Calculated properties

According to GGA-PBEsol, SnGeSi2O8 (space group C2) has a mean distance from Ge to its 4 nearest neighbours of 1.743 Å and a mean distance from Sn to its 4 nearest neighbours of 1.945 Å.
At the GGA-PBE level, Mg4Zn4TeSe7 (space group Pm) shows a formation energy of -0.91 eV per atom.
At the PET-OMat-S (machine-learned potential) level, TiNiSi$_{2}$ (space group Pmn2$_{1}$, #31) shows a formation energy of -0.54 eV per atom.
At the GGA-PBEsol level, Ac$_{2}$ZnPb (space group Fm$\bar{3}$m, #225) shows a density of states within about 0.4 eV of the Fermi level of 0.901 states/eV per atom.
At the LDA (VWN) level, Na$_{9}$Sb$_{2}$P (space group Immm, #71) shows a calculated band gap of 0.37 eV.
At the LDA level, ordered Sn$_{0.125}$Si$_{0.1875}$Ge$_{0.6875}$ (space group Pm, #6) shows a calculated band gap of 0.00 eV.
According to revPBE, the MgLa$_{2}$TiO$_{6}$ (010) surface (space group P2$_{1}$/c, #14) (d$_{slab}$ = 11.1 Å) has an ionization potential of 5.50 eV.
At the rev-vdW-DF2 level, 1T-PtSe2 (space group P-3m1) (under +2.4% of biaxial strain in the (0001) plane) (remark: doubtful) shows a density of states within about 0.4 eV of the Fermi level of 0.272 states/eV per atom.